DFT results

hexagonal YZnGa intermetallic in P6_3mc
functional: r²SCAN
formation energy per atom: -0.68 eV per atom

trigonal Cr3Si2O7 in P-3m1
functional: r²SCAN+U
formation energy per atom: -2.39 eV per atom

Ba3AsI3 in I4132
functional: r²SCAN+rVV10
formation energy per atom: -1.88 eV per atom

orthorhombic YRe2B2 (yttrium rhenium boride) in Fddd
functional: r²SCAN
formation energy per atom: -0.32 eV per atom

tetragonal CsMn2AsPo in I4mm
functional: r²SCAN+rVV10
formation energy per atom: -0.68 eV per atom

Heusler GdPd2Sb
functional: r²SCAN
formation energy per atom: -0.86 eV per atom

tetragonal K2CuGaP2 (potassium copper gallium phosphide) in P4_2/m
functional: HSE06
formation energy per atom: -0.45 eV per atom

monoclinic Fe3SbAs2O12 in P2/c
functional: r²SCAN+U
formation energy per atom: -1.56 eV per atom